Calculated properties

r²SCAN run on Zr2Si2AsTe (space group I4/mmm) finished: total magnetic moment per atom = 0.00 μB per atom
r²SCAN run on LaMg3Ru2 (space group P6/mmm) finished: total magnetic moment per atom = 0.24 μB per atom
r²SCAN+rVV10 run on layered double perovskite Cs4Bi2CdCl12 finished: total magnetic moment per atom = 0.00 μB per atom
PBEsol run on Hf2N2Po (space group P-3m1) finished: total magnetic moment per atom = 0.00 μB per atom
r²SCAN run on Pt3PbB (space group P4mm) finished: total magnetic moment per atom = 0.00 μB per atom
r²SCAN run on Fe8Co15B6 (space group Fm-3m) finished: total magnetic moment per atom = 1.52 μB per atom
r²SCAN run on NbO(PO4) (space group P4/nmm) finished: total magnetic moment per atom = 0.00 μB per atom
optB86b-vdW run on GaSbO4 (space group Cmmm) finished: total magnetic moment per atom = 0.00 μB per atom
r²SCAN run on ZrIr (space group Pm-3m) finished: total magnetic moment per atom = 0.00 μB per atom
r²SCAN run on cubic SnWO4 finished: total magnetic moment per atom = 0.00 μB per atom
r²SCAN run on ZnSiAs2 (space group R3m) finished: total magnetic moment per atom = 0.00 μB per atom
HSE06+D3 run on chalcopyrite ZnGeP2 finished: total magnetic moment per atom = 0.00 μB per atom